First-principles data

With r2SCAN+rVV10, we obtain for Sr3SiO(100) [Pnma] on Ge(110) [Fd-3m] a work of interfacial separation of 1.79 J/m^2, a shortest interatomic distance across the interface of 2.30 Å and an interfacial dipole of -2.57 eV.
Calculations on bilayer Ta2PdTe6 with r2SCAN+rVV10 (remark: this method failed a lab check: work of separation) yield an interlayer separation energy of 0.351 J/m^2.
Calculations on Sb2Te2Se(0001) [R-3m] on SnO2(101) [P42/mnm] with r2SCAN+rVV10 yield a work of interfacial separation of 0.43 J/m^2, a shortest interatomic distance across the interface of 2.85 Å and an interfacial dipole of -0.98 eV.
With r2SCAN+rVV10, we obtain for Pm-3m TiIr3(100) on I-42m Cu2CdSiTe4(001) (remark: this method failed a lab check: work of separation) a work of interfacial separation of 2.71 J/m^2.
Calculations on Nb(110) [Im-3m] on Ti3Se4(11-20) [P63/m] with r2SCAN+rVV10 yield a work of interfacial separation of 2.11 J/m^2, a shortest interatomic distance across the interface of 2.53 Å and a work function of Nb minus that of Ti3Se4 of 0.24 eV.
With r2SCAN+rVV10, we obtain for Cs2HgO2(101) [I4/mmm] on In4Se3(010) [Pnnm] a work of interfacial separation of 0.44 J/m^2, a shortest interatomic distance across the interface of 2.16 Å and an interfacial dipole of -2.80 eV.
Calculations on SrIn2O4(001) [Pnma] on SrSe(100) [Fm-3m] with r2SCAN+rVV10 yield a work of interfacial separation of 0.79 J/m^2, a shortest interatomic distance across the interface of 2.39 Å and an interfacial dipole of 0.22 eV.
Calculations on P-3m1 Sc2C(0001) on I41md NbP(101) with r2SCAN+rVV10 yield a work of interfacial separation of 4.19 J/m^2, a shortest interatomic distance across the interface of 2.51 Å and a work function of Sc2C minus that of NbP of -1.33 eV.